Crystal & Functional & d$_{min}$(C–W), adsorbate C to surface W [Å] & d$_{min}$(O–W), adsorbate O to surface W [Å] & d(C–H) in the adsorbate [Å] & d_C–C of the adsorbed species [Å] & d(C–O) in the adsorbate [Å] \\
\hline
CHCO/W(110) adsorption system & rev-vdW-DF2 & 2.11 & 2.17 & 1.10 & 1.42 & 1.30 \\